r²SCAN+D4 predicts that PtHgO2 in C2/m, No. 12 has an electron density-of-states effective mass of 1.74 m_e, a minimum energy separation to the next conduction band for states near the CBM of 2.76 eV, a minimum directional electron effective mass of 0.78 m_e, a m*e along the heaviest axis of 1.47 m_e, a vertical energy gap from the conduction band edge to the next band up of 3.02 eV and a hole DOS mass of 6.29 m_e. r²SCAN+D4 predicts that gold(I) sulfate (Au2SO4) in Ccce, No. 68 has an electron density-of-states effective mass of 0.91 m_e, a minimum energy separation to the next conduction band for states near the CBM of 1.73 eV, a minimum directional electron effective mass of 0.48 m_e, a m*e along the heaviest axis of 1.77 m_e, a vertical energy gap from the conduction band edge to the next band up of 2.17 eV and a hole DOS mass of 0.91 m_e.